Computed values

At the DFT-r2SCAN level, Sn<sub>2</sub>CuCoHf<sub>2</sub> [I-42d] (element: Sn) shows a V<sub>zz</sub>(Sn) of -4.07 10²¹ V/m² and a Sn quadrupolar asymmetry parameter η<sub>Q</sub> of 0.87.